Computed values

- C2H4 on Al-terminated theta-phase CuAl2(001) with a preadsorbed nitrogen density of 10.9 × 10¹⁴ atoms/cm², simulation cell of 1.46 nm² in the surface plane: RPBE//rev-vdW-DF2 (remark: the same calculation in rev-vdW-DF2 missed its lab check on clean surfaces; the surface itself rearranges; may include a further rebuilding of the surface) adsorption energy (negative if bound) 0.31 eV, change in adsorption energy from the clean surface (positive if weaker) 1.00 eV
- substitutional N at the O site in a-InGaZnO with In:Ga:Zn = 4:2:3, fourfold-coordinated O site, originally 1.88 Å from Ga, 2.05 and 2.06 Å from two Zn, 2.41 Å from In: DD-PBE0 (remark: a learned potential made the glass; not checked against measurements, and a related check on crystals missed; one site in one model) transition level below conduction band (+1/-1) 1.48 eV, transition level above valence band (+1/-1) 1.74 eV
- tetragonal tin monoxide, gallium-on-tin substitution (Ga_Sn): DD-RSH-CAM (remark: a charge may not be stable; this method missed its lab check) highest stable charge 1 e, lowest stable charge -1 e
- clean α-Al2O3(0001) surface, ordered monolayer of the carboxylic acid C11H5F17O2 (R-COOH → RCOO* + H*, R = 1H,1H,2H,2H-perfluorodecyl, H* on a surface anion), 2-molecule cell, 3.41 molecules/nm²: rev-vdW-DF2 (remark: this kind of calculation missed its lab check; includes a rearrangement of the surface) monolayer thickness (from the uncoated surface's top atom to the molecules', not counting H) 14.7 Å
- acid dissociation C4H5O5⁻ ⇌ C4H4O5²⁻ + H⁺ in aqueous solution, ligand, in any protonation state: L-malate: r2SCAN-D4/SMD//B3LYP-D4 with no outer waters and a literature proton hydration energy (remark: the same calculation in ωB97M-V/SMD missed its lab check; the method's mean absolute error on like measurements is 3.4 log units) pKa at 25 °C 11.5
- InGaZnO4 in the amorphous phase, Zn atom (neighbours O at 1.92, 1.96 and 1.99 Å; H at 2.11 Å; nearest metal In at 2.79 Å; 2.11 Å from the defect) at an O vacancy holding one H (charge 0; as H on metal; the missing O was bonded to 1 In and 3 Zn; nearest metals In at 1.6 Å, Zn at 2.2 Å, Zn at 2.3 Å, Zn at 3.0 Å and In at 3.2 Å): r2SCAN (remark: a learned potential made the glass; it may ionize in a larger cell; this form is never the stable one in HSE06) net s spin on the atom (in its PAW sphere) 0.029 electrons, net p spin on the atom (in its PAW sphere) 0.030 electrons, net d spin on the atom (in its PAW sphere) 0.013 electrons
- gas-phase dissociative electron attachment e⁻ + Si(OH)(OtBu)3 → Si(OtBu)3 + OH⁻: PBE0-D3(BJ)//ωB97X-D3(BJ) (remark: not checked against measurements) thermochemical threshold energy at 0 K 4.07 eV
- ruthenium aluminide (RuAl) (Pm-3m), nickel-on-aluminum substitution (Ni_Al): PBEsol (remark: not checked against measurements) formation energy relative to that of Ni's most stable site (extreme Ru-rich limit, where a native defect costs no energy) 0.00 eV, formation energy relative to that of Ni's most stable site (extreme Al-rich limit, where a native defect costs no energy) 2.25 eV, formation energy relative to that of Ni's most stable site (chemical potentials midway between their two extremes) 1.11 eV